DFT results

[r²SCAN] non-crystalline In-Zn oxide of metal composition In:Zn = 1:2, Zn atom (bonded to 4 O; to 5 O without the defect; 3.71 Å from the defect) at an O vacancy holding one H (charge +1; as H on metal; the missing O was bonded to 2 In and 2 Zn; nearest metals Zn at 1.9 Å, In at 2.0 Å, Zn at 2.3 Å, In at 2.4 Å and Zn at 3.3 Å) (remark: such values missed their lab check; a learned potential made the glass): quadrupole coupling C_Q of ⁶⁷Zn = 14.1 MHz, field-gradient asymmetry η = 0.39